Computed values

Q: What does DFT (LDA) give for Fe₃Al₂Ge (space group #164)?
A: The DOS within ~0.2 eV of EF is 0.955 states/eV per atom, the spin polarization near the Fermi level is -27.16 %, the G_Hill is 124.8 GPa, the VRH-averaged elastic modulus E is 314.2 GPa, the C11 is 403.8 GPa and the C12 is 137.6 GPa.

Q: What does hybrid DFT (HSE06) give for Eu2H3Cl (space group P-3m1)?
A: The calculated band gap Eg is 1.3 eV.

Task: estimate the DFT (r2SCAN) result for SnGeSeTe (space group #47) (4 GPa).
Answer: longest Sn bond length in the first coordination shell 2.943 Å and relative volume change -6.306 %

Task: estimate the EAM (force field) result for Co₂NiAl₅ (space group #107) (uniaxial [100] strain of +1.2%).
Answer: volume per atom 12 A^3/atom